Calculated properties

formula  space group  case  functional  remark  energy of substitution [eV]
rhombohedral IrSrZn$_2$  R3m  Pt atom occupying an Ir lattice site (PtIr), substitution level 1/8  SevenNet-0 (machine-learned potential)  -  -1.18
trigonal Co$_6$Si$_6$Ti  P-31m  Ga atom occupying a Si lattice site (GaSi) (site 1 of 3), substitution level 1/18  HSE06 hybrid DFT  doubtful  1.09